Calculated properties

[HSE06] 3C-SiC [F-43m], Cr on Si's site, net spin 1 μB at charge +1 and 2 μB at charge 0 (remark: such energies were too low in their lab check): vertical emission energy for recombination of a conduction band electron with the defect in charge state +1 = 1.75 eV, vertical excitation energy from the VBM to the defect level, initial charge state +1 = 0.48 eV
[HSE06 on r2SCAN geometries] cubic SrTiO3 (Pm-3m) with Si/(Si+Ti) = 6.25% (1.0×10²¹ cm⁻³), periodic dopants in charge state q = 0, undoped lattice parameters from r2SCAN, w/o SOC (remark: not checked against measurements): shift of the lowest VBM sublevel (doped − undoped) = -0.045 eV, weight of the lowest split VBM level in the spectral function = 13 %, change in energy with doping of the next-to-lowest level arising from valence band edge splitting = 0.074 eV, weight of the second-lowest split VBM level in the spectral function = 86 %